Simulation summary

1. triclinic Al2H3F3 [P1], (010) facet: r2SCAN specific surface energy 0.82 J/m^2
2. Na3LaN [P4/mmm]: r2SCAN calculated density 2.49 g/cc, cohesive energy 2.95 eV per atom, total DOS at the Fermi energy 0.321 per eV per atom
3. Si3C2 [I41/amd]: r²SCAN+rVV10 incompressibility 187 GPa
4. tetragonal Ba4Pd2Ge [I-42d], (101) facet: r2SCAN (remark: may be polar) specific surface energy 0.54 J/m^2
5. orthorhombic Mg5In [Cmcm]: optB86b-vdW magnetic moment per atom 0.00 μ_B/atom
6. MgHg2 [I4/mmm]: r2SCAN formation enthalpy -0.13 eV per atom; vs measured: formation enthalpy -60.5 kJ/mol (298 K, Knudsen effusion mass spectrometry)
7. rhombohedral Rb2Na2Sn2Sb2BrCl [R3m], (11-20) facet: r2SCAN IP 3.73 eV
8. YAsO4 [P21/c]: Boltzmann equation in r²SCAN fraction of the phonon thermal conductivity carried by interband tunneling at 300 K (r2SCAN BTE) 15.00 %, max-to-min anisotropy ratio of the phonon thermal conductivity at 300 K from r²SCAN BTE calculations 1.11, worst-direction phonon thermal conductivity k_ph at 300 K (Boltzmann transport, r2SCAN) 3.00 W/(m K), r2SCAN BTE mode-averaged phonon linewidth normalized by frequency at 300 K 2.20 %, isotropic average of the lattice thermal conductivity tensor at 300 K (Boltzmann transport, r2SCAN meta-GGA) 3.12 W/(m K)
9. LaCd9Zn2 [I41/amd]: r2SCAN incompressibility 67 GPa
10. triclinic K2GeH2 [P-1]: r²SCAN, from the optical spectrum Drude plasma frequency 2.17 eV
11. L10 FePd [P4/mmm], (101) surface: r2SCAN specific surface energy 1.79 J/m^2
12. orthorhombic Ti4TaN3 [Cmcm]: r2SCAN signed distance to the hull of all other phases (positive above) 48 meV per atom, total DOS at the Fermi energy 0.57 per eV per atom